Computed values

Calculations on a 180° domain wall of (100) orientation in ZrO2 in its polar orthorhombic Pca2_1 structure (with the tetragonal pattern reversed and the polar layers in register, strained across the polar axis by -1.5% along a and 0% along b) with r²SCAN+rVV10 (remark: not checked against measurements) yield a DW energy of 203.2 mJ/m², a coherent wall-motion barrier per step with O passing through the cation plane of 28.0 mJ/m², a field that removes the barrier for the whole wall to move at 0 K (with oxygen crossing the cation plane) of 3.0 MV/cm, a ΔP across the wall, with O crossing the cation plane of 131.9 μC cm⁻² and a domain-wall expansion (wall-normal) of -6 pm.
Calculations on a 180° domain wall of (010) orientation in HfO2 in its polar orthorhombic Pca2_1 structure (-3% a-axis and 0% b-axis strain transverse to the polar axis, tetragonal pattern maintained, polar layers in registry) with r²SCAN+rVV10 (remark: not checked against measurements) yield a DW energy of 453.6 mJ/m², a coherent domain-wall motion barrier per step, with O kept in its cation tetrahedron of 41.4 mJ/m², a critical field for rigid domain-wall motion at 0 K with oxygen remaining in its cation tetrahedron of 3.7 MV/cm, a change in polarization across the wall, with oxygen staying in its cation tetrahedron of 116.4 μC cm⁻² and a domain-wall expansion (wall-normal) of 5 pm.